With r2SCAN, we obtain for Ag (space group Fm-3m) (in tension along [100], other stresses relaxed) (remark: past the first instability in r2SCAN) a lowest normal-mode frequency of a small supercell at tensile strain ε = 12.5% (centre-of-mass translations omitted, negative for an unstable mode) of 0.95 THz, a lowest normal-mode frequency of a small supercell at tensile strain ε = 20% (centre-of-mass translations omitted, negative for an unstable mode) of -0.78 THz and a lowest normal-mode frequency of a small supercell at tensile strain ε = 30% (centre-of-mass translations omitted, negative for an unstable mode) of -1.69 THz. With r2SCAN, we obtain for PtAl2 (space group Fm-3m) (fluorite-type structure, in hydrostatic tension) (remark: past the first instability in r2SCAN) a lowest phonon frequency at 12% mean linear strain (small-supercell wavevectors, translational modes excluded, negative if imaginary) of -1.59 THz. With r2SCAN, we obtain for cubic MgAl2O4 (space group Fd-3m) (spinel structure, shear on (111) along [-1-12], other stresses relaxed) (remark: past the first instability in r2SCAN) a lowest phonon frequency at 24.5% shear strain (small-supercell wavevectors, translational modes excluded, negative if imaginary) of -3.28 THz and a lowest phonon frequency at 28% shear strain (small-supercell wavevectors, translational modes excluded, negative if imaginary) of -5.03 THz. With r2SCAN, we obtain for orthorhombic NiGe (space group Pnma) (MnP-type phase, cell edges b < a < c, stretched along [100] with zero transverse and shear stresses) a lowest Γ-point optical phonon frequency at 22.5% tension (imaginary given as negative) of 2.35 THz. Calculations on cubic BaF2 (space group Fm-3m) (cubic fluorite phase, [111] tensile loading, zero lateral and shear stresses) with r2SCAN yield a lowest normal-mode frequency of a small supercell at tensile strain ε = 12.5% (centre-of-mass translations omitted, negative for an unstable mode) of 0.98 THz. Calculations on cubic InAs (space group F-43m) ([100] tensile test under a steady hydrostatic tensile preload of 2 GPa, otherwise free to deform, stress and strain zeroed after preloading) with r2SCAN yield a lowest normal-mode frequency of a small supercell at tensile strain ε = 30% (centre-of-mass translations omitted, negative for an unstable mode) of 1.03 THz.